First-principles data

crystal  space group  case  theory  remark  result
Cu diffusion in bulk fcc Au  -  -  PBEsol  the same calculation in r2SCAN missed its lab check  overall diffusion activation energy (migration plus any defect formation) 1.25 eV
Ru(0001) slab with an ordered (2×2) overlayer of O adatoms in threefold hcp positions (¼ monolayer)  -  surface Ru atom (bonded to O and 9 Ru, and to B of the adsorbate; 1.1 Å below the adsorbate-free surface's top heavy atom) beside intact adsorbed BH3, at a coverage of 0.99/nm²  PBEsol ΔSCF on r2SCAN+rVV10 geometries  its lab check passed, but had no case like this; at best metastable, as a reacted form is lower  ruthenium 3d5/2 electron binding energy below the Fermi level after calibration against a single experimental peak 279.94 eV; EB(Ru 3d5/2) − EB(substrate Ru 3d5/2) -0.05 eV
removal of one oxygen atom from an isolated CCl3O molecule to leave CCl3  -  parent molecule: trichloromethoxy radical  r2SCAN-D4//ωB97X-D3(BJ)  not checked against measurements  0 K bond dissociation energy 3.77 eV
low-density amorphous SiO2 network  -  one He atom, most favorable site in one cell, center to nearest glass atom 3.04 Å before insertion, shortest contact after insertion 3.04 Å for He–O  r2SCAN+rVV10  not checked against measurements; the glass is a bond-switching model  insertion energy (from the gas phase, negative when bound) -0.03 eV; zero-point energy correction to the solution energy 0.01 eV
CH2 adsorbed on the Rh (211) facet  -  -  rev-vdW-DF2  this method missed its lab check  formation energy (reference species: CH4(g), H2(g)) 0.52 eV
(2×1)-reconstructed Si0.5Ge0.5(100) surface with one H bonded to each dimer atom and 2.4 HF per nm² added afterward  -  recoil ejection of GeH2 from the surface, kick along the outward normal to the group GeH2 as a whole, which has 1 Ge-Si and 1 Ge-Ge bonds to the surface and whose Ge lies 2.98 Å below the highest atom, 1.22 nm² cell at 0 K, one trajectory after a recoil of 5.64 eV  r2SCAN molecular dynamics  -  potential energy gained by the system at time 14.8 fs 0.86 eV; potential energy gained by the system at time 29.8 fs 2.15 eV; potential energy gained by the system at time 49.3 fs 3.45 eV; potential energy gained by the system at time 80.8 fs 4.27 eV; potential energy gained by the system at time 137.8 fs 4.61 eV; potential energy gained by the system at time 223.3 fs 4.63 eV
N occupying the oxygen site in amorphous 3:1:2 In-Ga-Zn oxide  -  O site with Ga–O = 1.80 Å and In–O = 2.07, 2.24 Å before defect formation  HSE06 (relaxed in HSE06)  a learned potential made the glass; not checked against measurements, and a related check on crystals missed; the RPA puts such levels lower in energy; one site in one model  (+/-) transition level below the conduction band 0.35 eV
gaseous NbS2⁻  -  triplet, anion of: niobium disulfide  ωB97X-D3(BJ)  -  stockholder (Hirshfeld) charge on Nb 0.18 e; Hirshfeld net atomic charge on each sulfur -0.59 e; Nb Hirshfeld spin population 1.99; unpaired spin population on each sulfur from Hirshfeld analysis 0.01
Al2O3 (amorphous, OH-terminated, rearranged) with F substituted for OH at an areal density of 3.6 nm⁻²  -  removal of one surface atom as AlF3(g), A = 1.11 nm² per surface cell  r2SCAN+rVV10  not checked against measurements; a rebuilt layer, which a real surface needn't reach; an upper bound; one patch of a glass that a learned potential made  E_removal (easiest site found, any ligands from the surface) 4.68 eV
gas-phase reaction SiI3N(CH3)2 → CH3NCH2 + SiHI3  -  -  r2SCAN+rVV10//PBE0-D3(BJ)  not checked against measurements  molar reaction enthalpy at 298 K 167.9 kJ mol⁻¹
amorphous In-Zn oxide (In:Zn = 1:2)  -  In atom (bonded to 6 O; 2.47 Å from the defect) at interstitial H (charge -1; as H on metal; nearest metals Zn at 1.6 Å, In at 2.3 Å, In at 2.5 Å, Zn at 2.8 Å and In at 3.1 Å)  HSE06 on r2SCAN geometries  such values missed their lab check, which had only other elements; a learned potential made the glass; the structure isn't a minimum in HSE06; usually not the lowest form at this charge; includes a lasting rearrangement of the glass  ¹¹⁵In C_Q 168 MHz
a-In-Ga-Zn-O (In:Ga:Zn = 1:3:2) containing an H_i defect  -  charge 0, H coordinated by 2 Zn (1.71 Å, 1.86 Å), nearest-neighbour O of H at 2.41 Å  r2SCAN  a learned potential made the glass  H Bader charge -0.18 e
indium zinc oxide (amorphous, 1 In per 3 Zn)  -  Zn atom (bonded to 4 O; 2.86 Å from the defect) at an O vacancy (charge 0; the missing O was bonded to 3 In and 1 Zn; nearest metals In at 2.0 Å, In at 2.0 Å, In at 2.7 Å, Zn at 2.7 Å and Zn at 2.9 Å)  HSE06 on r2SCAN geometries  such values missed their lab check; a learned potential made the glass; it may ionize in a larger cell; the sign means little, as η is near 1  ⁶⁷Zn NMR quadrupolar coupling parameter C_Q -17.8 MHz
bixbyite In2O3  -  vacancy-Zn pair (V_In–Zn_In), charge -1, spin 1/2, on the In site with 6 O at a mean 2.18 Å and the In site with 6 O at a mean 2.19 Å, about C1 symmetry, nucleus: Zn with 5 O at 2.04 to 2.17 Å, part of the defect, 2.73 Å from the atom with the most spin  HSE06  the isotropic part lacks core polarization  smallest-magnitude principal value of the ⁶⁷Zn hyperfine tensor -1.56 MHz; intermediate-magnitude principal value of the ⁶⁷Zn hyperfine tensor -2.39 MHz; ⁶⁷Zn HFC tensor eigenvalue of greatest magnitude -2.51 MHz
monoanion [CdF3(H2O)3]⁻ in water solution  -  octahedrally coordinated, singlet spin state  B3LYP-D4/C-PCM with 12 explicit outer waters  -  average cadmium–fluorine bond length 2.274 Å; average Cd–Ow bond distance 2.358 Å; number of H-bonds donated to outer-shell waters 6; number of HOH···solute hydrogen bonds from the outer waters 9
CO2* dissociation to CO* + O* on Si-terminated RhSi(011), a MnP-type structure indexed with b < a < c  -  -  harmonic transition-state theory on RPBE//rev-vdW-DF2  -  log10 of the rate constant of the forward reaction in s⁻¹ at 200 °C 7.2; log10 of the rate constant of the forward reaction in s⁻¹ at 300 °C 8.3; log10 of the rate constant of the forward reaction in s⁻¹ at 400 °C 9.1; log₁₀(k_−1/s⁻¹), reverse step, per site with θ = 1 for each reacting adsorbate, T = 300 °C 11.0; log10 of the reaction probability per gas-surface collision at 300 °C -7.4
gas-phase dissociative ionization e⁻ + La(OMe)3 → La(OMe)2⁺ + OCH3 + 2 e⁻  -  -  r2SCAN-D4//ωB97X-D3(BJ)  not checked against measurements  thermochemical threshold at 0 K 9.15 eV
silyl-transfer reaction SnCl2 + Si2H6 → Sn(SiH3)Cl + SiH3Cl in the gas phase  -  -  PW6B95-D3(BJ)//ωB97X-D3(BJ)  not checked against measurements  ΔH of reaction at 298 K 47.8 kJ mol⁻¹
rutile TiO2 with 1 Mg_Ti and 1 V_O per 8-f.u. cell  -  film orientation: (001), biaxial strain: -2%, space group: Cm, configuration: lowest in energy found, axes: ideal rutile cell with a ≤ b  LDA  the same calculation in PBEsol on the r2SCAN+rVV10 structure missed its lab check  aa component of the electronic dielectric tensor 6.25; high-frequency relative permittivity ε∞ in the b direction 6.25; ε∞ (E ∥ c) 6.92
a free-standing (001) film of 4 cation layers cut from tetragonal (P42/nmc) HfO2  -  indexed on a 3.6 × 3.6 × 5.2 Å cell, in-plane lattice relaxed, with areas as cut, bare  r2SCAN on r2SCAN+rVV10 geometries  not checked against measurements  polymorph energy of the bulk from which the slab was cut, measured from the monoclinic (P21/c) bulk 147.5 meV per cation
clean Cu(111)  -  Cl atom (bonded to 3 Cu of the surface; one of 2 alike) of reacted SO2Cl2 (split into O2S (on Cu) and 2 × Cl (on Cu)), at a coverage of 1.14/nm²  r2SCAN ΔSCF on r2SCAN+rVV10 geometries  its lab check passed, but had no case like this; other products may be lower  chlorine 2p3/2 electron binding energy below the Fermi level after calibration against a single experimental peak 198.33 eV
gas-phase reaction in which the acetylacetonate complex Rh(acac)(CO) oxidatively adds CH3OH to afford RhH(CH3O)(acac)(CO)  -  acac: acetylacetonate  transition-state theory with Eckart tunneling on ωB97M-V//ωB97X-D3(BJ)  this method missed its lab check on rates; may be far slower at low pressure  base-10 logarithm of the limiting high-pressure rate constant k∞ in cm³ molecule⁻¹ s⁻¹ at 100 °C -17.2; base-10 logarithm of the limiting high-pressure rate constant k∞ in cm³ molecule⁻¹ s⁻¹ at 200 °C -16.7; base-10 logarithm of the limiting high-pressure rate constant k∞ in cm³ molecule⁻¹ s⁻¹ at 300 °C -16.3; base-10 logarithm of the limiting high-pressure rate constant k∞ in cm³ molecule⁻¹ s⁻¹ at 400 °C -16.0
pseudomorphic Pt on Ag(110)  -  -  r2SCAN+rVV10  this method missed its lab check on wetting  ΔEf (ML 1) per atom vs. unstrained bulk metal, negative for wetting 0.71 eV; formation energy of the first monolayer per unit area, from the bulk metal and the bare substrate 0.97 J/m²; first-layer binding energy per atom with respect to isolated gas-phase atoms (positive if bound) 5.40 eV; subsurface burial energy of the first monolayer, per atom (negative if burial is favored) -0.61 eV
orthorhombic HfSi  Pnma, orthorhombic  stoichiometric composition  RPBE + transition-state theory with r2SCAN vibrations  the same calculation in r2SCAN missed its lab check on diffusion in compounds; a lower path may exist  local Arrhenius slope −kB ∂ln D/∂(1/T) at 300 °C for net-transport, non-tracer D of whole formula units along b 5.14 eV; lg(D∥b/(cm²/s)) for net, non-tracer transport of complete formula units, T = 100 °C -69.3; lg(D∥b/(cm²/s)) for net, non-tracer transport of complete formula units, T = 300 °C -45.1; lg(D∥b/(cm²/s)) for net, non-tracer transport of complete formula units, T = 400 °C -38.4
gas-phase DEA channel IrO(OH) + e⁻ → IrO⁻ + OH  -  -  B2GP-PLYP-D3(BJ)//ωB97X-D3(BJ)  not checked against measurements  thermochemical threshold at 0 K 2.65 eV
the gas-phase dissociative ionization e⁻ + P(tBu)Cl2 → PCl2⁺ + tBu + 2 e⁻  -  -  r2SCAN-D4//ωB97X-D3(BJ)  not checked against measurements  thermochemical threshold at 0 K 11.08 eV
bixbyite Dy2O3  -  interstitial B  DD-RSH-CAM  a lower state may be missing; this method missed its lab check on levels  ZPL energy for hole capture by the +2 charge state 4.80 eV; reorganization energy for hole capture by the q = +2 defect 0.99 eV; mean energy of the phonons coupled to hole capture by a centre of charge +2 51 meV; lower-bound estimate of the Huang–Rhys parameter S for hole trapping in charge state +2 19.2; ΔEb (classical, nonradiative hole capture, q = +2) 3.70 eV; emission peak energy for radiative hole capture in charge state +2 3.82 eV
CCN* → CN* + C* on Al/Sc-terminated Al3Sc(111)  -  -  harmonic transition-state theory on rev-vdW-DF2  this method missed its lab check on barriers; an adsorbed atom has sunk below the surface; the surface itself rearranges  log₁₀(k_−1/s⁻¹), reverse step, per site with θ = 1 for each reacting adsorbate, T = 300 °C -1.0
a-Al2O3 on a-InGaZnO4  -  In atom (bonded to 5 O at 2.12 to 2.35 Å and 1 N at 2.26 Å; bonded to the added N; 1.0 Å into the amorphous InGaZnO4 from the interface) at an O vacancy with added NH (charge +2; 1.4 Å into the amorphous InGaZnO4 from the interface) in a stack  PBEsol ΔSCF on HSE06 geometries  atoms' shifts narrowly missed their lab check; one small model of the interface; includes a wider rearrangement of the stack; the passivant doesn't stay bonded at the defect  XPS binding-energy shift of In 3d from the same atom's defect-free value 0.22 eV; initial-state contribution to the In 3d core-level shift relative to the same atom without the defect 0.27 eV; final-state term of ΔEB(In 3d) relative to the same atom in the defect-free model -0.05 eV
elementary step *Al(acac)(CH3)2 → *Al(CH3)2 + *acac on CoAl(110) (Al/Co-terminated)  -  acac: acetylacetonate  harmonic transition-state theory on RPBE//rev-vdW-DF2  the program warned about an electronic state; only an estimate, as no saddle converged; the reactant is unbound in this method, so this means little  log10 of the rate constant of the forward reaction in s⁻¹ at 200 °C 5.2; log10 of the rate constant of the forward reaction in s⁻¹ at 300 °C 6.8; log10 of the rate constant of the forward reaction in s⁻¹ at 400 °C 7.9
low-density a-InGaZnO4 (ρ = 5.24 g/cm³)  -  Ga atom (bonded to 5 O; 3.81 Å from the defect) at an O vacancy holding one H (charge +1; as H on metal; the missing O was bonded to 2 In and 2 Zn; nearest metals In at 2.0 Å, Zn at 2.2 Å, In at 2.2 Å, Zn at 2.3 Å and Ga at 3.4 Å)  HSE06 on r2SCAN geometries  such values missed their lab check; a learned potential made the glass  ⁷¹Ga QCC (C_Q) -16.3 MHz
clean W(110)  -  reaction [CH3S]* + MoCl5 → Cl* + [CH3S]MoCl4 at a full inhibitor layer of methanethiol (bound by MeSH → CH3S* + ½ H2; 8.1 per nm²), less one molecule per cell,, in-plane cell area 1.48 nm², pressure of the gas 10 Pa  transition-state theory on r2SCAN+rVV10  not checked against measurements; each molecule is taken to wait as the bound ion; from a constrained structure, not a true saddle; the products lie above the transition state; the reference layer relaxed to a lower form; with estimated vibrations  log10 of the reaction probability per surface collision at 400 °C 0.0